Computed values

PBEsol on r2SCAN geometries run on H-free amorphous silicon oxycarbide (9% C) with one extra Rh atom, energetically preferred site of each cell, arithmetic mean over cells (remark: not checked against measurements; the glass is a bond-switching model; this method may prefer other sites) finished: charge-state transition level (+1/0) referenced to the VBM = 1.66 eV
B3LYP-D4/C-PCM with no outer waters run on aqueous [Ta(HPO4)(H2PO4)(OH)3]⁻, distorted octahedral, singlet, ligand bound by 3 phosphoryl O, protonated at phosphoryl O ×3; ligand, in any protonation state: phosphate finished: highest vibrational wavenumber in the harmonic approximation = 3878 cm-1